Computed values

We ran PBEsol on HSE06 geometries on a magnesium–magnesium defect pair (MgGa–MgGa) in beta-gallium(III) oxide (charge +1, spin 3/2, on the Ga site with 6 O at a mean 2.00 Å and the Ga site with 6 O at a mean 2.00 Å, about C1 symmetry, nucleus: Ga with 4 O at 1.80 to 1.91 Å, 1.91 Å from the atom with the most spin) and found that its ⁶⁹Ga quadrupolar coupling constant C$_Q$ is 22.6 MHz and its atomic spin population (Voronoi partitioning) is -0.003 electrons.

We ran ωB97M-V/SMD//B3LYP-D4 on Si–O scission by H$_3$PO$_4$(aq) + H$_3$O⁺(aq) in borosilicate glass modeled as the Si(OH)$_3$–OB(OH)$_2$ cluster (3 more waters included explicitly, 1 mol dm⁻³ etchant with its components already associated, proceeds associatively) (remark: this method missed its lab check) and found that its G(product complex) − G(separated reactants) at 25 °C is 25.1 kJ mol⁻¹.

We ran r2SCAN with HSE06 band edges on a selenium substitutional on oxygen (SeO) in B-niobium(V) oxide [C2/c, #15] (site 8f (2 × Nb, mean bond length 1.94 Å)) (remark: an unsure finite-size correction; a charge may not be stable) and found that its zero-phonon line for hole capture in charge state +5 is 2.35 eV, its Franck-Condon shift d$_{FC}$ for capture of a hole by a center of charge +5 is 1.89 eV, its average phonon energy for hole capture in charge state +5 is 41 meV, its lower bound on the electron–phonon coupling strength (Huang–Rhys S) for hole capture at defect charge +5 is 46.1 and its classical hole capture barrier (q = +5) is 0.03 eV.

When an aluminum–aluminum defect pair (AlSi–AlSi) in sinoite (disilicon dinitride oxide) (charge 0, spin 1, about C1 symmetry, nucleus: Si with 1 O at 1.61 Å and 3 N at 1.70 to 1.76 Å, 4.35 Å from the atom with the most spin) is calculated with r2SCAN on HSE06 geometries (remark: the isotropic part lacks core polarization), the isotropic hyperfine constant a(²⁹Si) is 11.5 MHz and the anisotropic ²⁹Si hyperfine constant b (A∥ = a + 2b) is -0.16 MHz.

We ran r²SCAN on a Ge dangling bond with mixed back-bonding (two Si, one Ge) near SiO$_2$-covered relaxed Si$_{0.75}$Ge$_{0.25}$(001) (0.9 Å into the Si0.75Ge0.25 from interface 1, total charge 0, reaction: Ge• + HCl → Ge-Cl + H) (remark: one path at one site in one model; the released atom ends up bonded, not free; an end point may not be fully relaxed; the path dips below its start; the path dips below its end; the products have a lower arrangement; not checked against measurements) and found that its energy of reaction (final minus initial state) is -0.27 eV.

We ran r²SCAN on an O atom (bonded to 1 In, 1 Ga and 2 Zn; 2.89 Å from the defect) at interstitial H (charge -1; as a hydroxyl; nearest metals Zn at 2.6 Å, Zn at 2.6 Å, Zn at 2.6 Å, Ga at 2.6 Å and Zn at 2.8 Å) in amorphous 1:3:6 indium-gallium-zinc oxide (remark: such values missed their lab check; a learned potential made the glass; it may ionize in a larger cell; metals trap two of the electrons, and in HSE06 such forms are almost never as stable as charge +1; includes a lasting rearrangement of the glass) and found that its electric quadrupole coupling constant C_Q of the O-17 nucleus is 2.21 MHz and its electric field gradient asymmetry parameter is 0.06.

We ran r2SCAN+rVV10 on rescaled r2SCAN geometries on boron in an interstitial position ($\mathrm{B_{i}}$) in molybdenum mononitride [Pnma, #62] (lowest-energy site, B referenced to B$_2$H$_6$ with H$_2$ as by-product) (remark: not checked against measurements; the defect's cell may have distorted, which slightly raises its energy) and found that its solution energy E$_{sol}$ excluding zero-point energy is 3.52 eV and its solution energy including r2SCAN zero-point energy is 3.22 eV.

When a Ga atom (bonded to 5 O; 3.35 Å from the defect) at an O vacancy with one H 2.6 Å away (charge -1; as H on metal; the missing O was bonded to 3 In; the metals nearest to the vacant site are In at 1.7 Å, In at 1.8 Å, In at 2.3 Å, In at 3.1 Å and Ga at 3.4 Å) in amorphous 2:1:1 indium-gallium-zinc oxide is calculated with LAK on r2SCAN geometries (remark: such values missed their lab check; a learned potential made the glass; it may ionize in a larger cell; metals trap two of the electrons, and in HSE06 such forms are almost never as stable as charge +1; the sign means little, as η is near 1), the C_Q(⁷¹Ga) is 17.4 MHz.

When monoclinic (P21/c) Hf0.5Zr0.5O2 with Al on 6.25% of the cation sites and H on 3.12% of the anion sites (stress-free, one quasi-random Hf15Zr15Al2O62H2 cell) is calculated with r2SCAN+rVV10, the ECN(Al) is 5.3, the average bond length l$_{av}$ of Al is 1.934 Å, the ECN(Hf) is 6.7, the average bond length l$_{av}$ of Hf is 2.122 Å, the ECN(Zr) is 6.6 and the average bond length l$_{av}$ of Zr is 2.131 Å.

We ran HSE06 on interstitial C near the interface of Al2O3 on 4H-SiC(0001) (4.0 Å into the amorphous Al2O3 from interface 2, the C face, (000-1), of 4H-SiC against Al2O3, bonded to 1 Al + 2 O at charge +2, bonded to 5 Al at charge -4) (remark: one site in one model) and found that its total spin moment in charge state 0 is 0.00 μB, its shortest interatomic distance from the C atom to a bonded neighbour, O, charge state 0 is 1.246 Å and its IAO charge on the carbon atom (q = 0) is 0.27 e.

When an O vacancy with added 2 F near the interface of amorphous Al2O3 on SnO(001) (z = 1.1 Å into amorphous Al$_2$O$_3$, with z = 0 at interface 1) is calculated with r2SCAN+rVV10 (remark: one site in one model; shallow levels aren't counted), the defect charge q stable over the whole SnO bandgap is 0.00 e.

When lattice diffusion of Ti in fcc Ir is calculated with GGA-PBEsol (remark: the same calculation in r2SCAN missed its lab check), the E$_m$ of the substitutional Ti–Ir vacancy pair is 2.97 eV.

We ran rev-vdW-DF2 on NH2NH adsorbed on Mo(321) precovered with 7.2 Cl per nm² (1.11 nm² cell) and found that its Bader charge on the adsorbate (net) is -0.40 e, its ΔΦ$_{ads}$ is -0.50 eV and its highest adsorbate normal-mode frequency (harmonic approximation) is 3326 1/cm.

When interstitial Au in rhombohedral Bi2Se3 [R-3m] (with the pure elements as reservoirs) is calculated with r2SCAN+rVV10 with HSE06 band edges (remark: a lower state may be missing; not checked against measurements), the ΔH$_f$ (E$_F$ = E$_{VBM}$ + E$_g$/2) is 0.85 eV and the energetically most favorable charge state, Fermi level halfway between VBM and CBM is 1 e.

We ran harmonic transition-state theory on RPBE//rev-vdW-DF2 on the reaction Ru(cymene)(tmm)* → Ru(tmm)* + cymene* on Ru(0001) precovered with 7.5 O per nm² (1.59 nm² cell, cymene: p-cymene, tmm: trimethylenemethane) (remark: the path may rise further; any barrier to entering the layer is left out; only an estimate, as no saddle converged; may be too fast, as any rise to the separated fragments isn't counted) and found that its log10 γ (reaction probability per gas-phase collision with the surface, no blocking by the layer, 300 °C) is -27.0.

We ran HSE06 ΔSCF on r2SCAN+rVV10 geometries on a C atom (in C13H17HfO; bonded to 3 H and C; one of 2 alike) of reacted Hf(MeCp)2Me(OMe) (split into C13H17ClHfO (with Cl from the slab, with no bond to the surface) and CH3 (on Si)) on silicon (100) surface in the 2×1 reconstruction with one chlorine atom bonded to each dimer atom (surface coverage 0.42 nm⁻²) (remark: not checked against measurements; other products may be lower) and found that its core-level C 1s binding-energy shift (relative to C bonded to 3 H and C in gaseous Hf(MeCp)2Me(OMe)) is -0.59 eV.

We ran RPBE on rescaled rev-vdW-DF2 geometries on the N/Cu(111) adlayer (N at a coverage of 5.9 × 10¹⁸ atoms m⁻²) (remark: the same calculation in rev-vdW-DF2 missed its lab check on pure metals; metastable, as a structure with two adatoms bonded lies lower) and found that its per-N average adsorption energy relative to gaseous NH$_3$ minus 3/2 gaseous H$_2$, negative if exothermic is 2.42 eV.

We ran r2SCAN+rVV10 on the reaction Ta-N + H2 → Ta-H + H-N of one molecule with one Ta-N bond in amorphous Ta3N5 (at one 2.01 Å bond picked as typical, with the attacked Ta bonded to 6 N, and the leaving N to 4 Ta at angles of 87°, 94° and 152° to the bond) (remark: this method missed its lab check on reaction energies; a learned potential made the glass; other bonds change too; the search is unsure in glasses with a metal; the attacked bond doesn't fully break) and found that its reaction free energy ΔG (T = 25 °C, p = 1 bar for each gas) is 1.71 eV, its reaction free energy ΔG (T = 400 °C, p = 1 bar for each gas) is 2.23 eV and its reaction free energy ΔG (T = 900 °C, p = 1 bar for each gas) is 2.94 eV.

We ran DD-PBE0 on HSE06 geometries on La on Hf's site in HfO2 [Pca21] (charge 0, spin 1/2, about C1 symmetry, nucleus: La with 8 O at 2.29 to 2.97 Å, part of the defect, 2.32 Å from the atom with the most spin) (remark: a lower, rearranged state exists; the electron may be partly the host's own; the isotropic part lacks core polarization) and found that its ¹³⁹La isotropic hyperfine coupling constant is 116 MHz and its anisotropic ¹³⁹La hyperfine coupling constant b (A∥ = a + 2b) is 50.9 MHz.

When one impact of a neutral 25 eV H atom on reconstructed bare β-Si$_3$N$_4$(0001) (perpendicular impact on a slab at 0 K, lateral offsets of 1.78 Å from N lying 0.8 Å below the uppermost host atom and 0.46 Å from Si lying 1.9 Å below it, depth negative above that atom) is calculated with r2SCAN molecular dynamics (remark: one trajectory, not a mean), the instantaneous slab kinetic energy (t = 0.1 fs) is 0.00 eV, the instantaneous slab kinetic energy (t = 1 fs) is 0.00 eV, the instantaneous slab kinetic energy (t = 1.9 fs) is 0.00 eV, the instantaneous slab kinetic energy (t = 2.9 fs) is 0.00 eV, the instantaneous slab kinetic energy (t = 3.8 fs) is 0.03 eV and the instantaneous slab kinetic energy (t = 4.4 fs) is 0.28 eV.

We ran HSE06 ΔSCF on r2SCAN geometries on a tin–beryllium defect pair (SnGa–BeGa) in zincblende gallium arsenide (charge 0, atom: Be with 4 As at 2.29 to 2.30 Å, part of the defect) (remark: such values missed their lab check, which had only other elements; one k-point can split like atoms by about 0.3 eV) and found that its Be 1s core-level shift with respect to Be_Ga in the -1 charge state is 0.26 eV.

We ran RPBE//rev-vdW-DF2 on H atom transfer from adsorbed AlH$_2$Cl to the Al-terminated Ni$_2$Al$_3$(10$\bar{1}$1) surface, leaving AlHCl* and found that its activation energy from the adsorbed reactant is 0.30 eV and its TS energy vs. gas-phase reactant is -1.50 eV.

We ran r²SCAN on cleavage through a sheet of Sc on Mo sites in the (001) plane of molybdenum disilicide [I4/mmm, #139] (C11b structure with 2.44 Sc atoms per nm² (equivalently 1 per 4 2D primitive cells), neutral cell, separation between planes 1.33 Å apart, both cleavage faces terminated by Si) and found that its traction at a rigid opening displacement of 2.2 Å is 4.80 GPa.

We ran rev-vdW-DF2 on r2SCAN+rVV10 geometries on the reaction B-O + CH3OH → B-OCH3 + H-O of one molecule with one B-O bond in B- and P-doped silica glass with B:P:Si = 3:2:14 (simulated as Si$_{28}$B$_6$P$_4$O$_{75}$) (one bond selected for low product energy, r = 1.35 Å, CN(attacked B) = 3 O, CN(leaving O) = 1 B + 1 Si, angle at the leaving atom 155°) (remark: barely checked against measurements; the glass is a bond-switching model; probably about 0.2 eV too low, to judge by coupled cluster on molecules; a higher saddle may lie on the way) and found that its saddle-point energy (isolated molecule + pristine glass taken as zero) is 0.85 eV and its energy barrier relative to the most stable pre-reaction complex at the bond is 1.43 eV.